DFT results

Compound, Symmetry, System, Method, Result, experiment
Ag5 Hf12 Os4 Re5, "Cmmm, No. 65", -, DFT-r2SCAN, mass per unit volume 15.79 g/cm³; ΔE vs. competing phases -5 meV per atom; Fermi-level density of states 0.36 per eV per atom, -
CuBC4N4, P-43m, -, r2SCAN+rVV10, mass per unit volume 1.91 g/cm³; ΔE vs. competing phases 516 meV per atom; cohesion energy 5.82 eV/atom, "density = 1.94 g/cm³ (experimental density, not X-ray)"
Ba7 Ir2 O14, "P1, No. 1", -, DFT-r2SCAN, mass per unit volume 6.04 g/cm³; cohesion energy 5.08 eV/atom, -
F8 Ga3, "C2/c, No. 15", -, DFT-r2SCAN, mass per unit volume 4.54 g/cm³; ΔE vs. competing phases 26 meV per atom; cohesion energy 4.16 eV/atom, -
BaSc10In8Hf2Se24, R-3m, no spin, r2SCAN+rVV10, mass per unit volume 5.25 g/cm³; cohesion energy 4.69 eV/atom, -
Hf2 Si3 V2, "P21/c, No. 14", -, DFT-r2SCAN, mass per unit volume 8.46 g/cm³; ΔE vs. competing phases 12 meV per atom; cohesion energy 5.95 eV/atom; Fermi-level density of states 0.31 per eV per atom, -
C16 Ca4 Hg2 K1 Tl1, "P-3m1, No. 164", -, r2SCAN+rVV10, mass per unit volume 4.44 g/cm³; ΔE vs. competing phases 47 meV per atom; cohesion energy 5.86 eV/atom; Fermi-level density of states 0.24 per eV per atom, -
Ce2 Ir3 Os1, "R-3m, No. 166", -, DFT-r2SCAN, mass per unit volume 15.91 g/cm³; cohesion energy 6.89 eV/atom; Fermi-level density of states 1.51 per eV per atom, -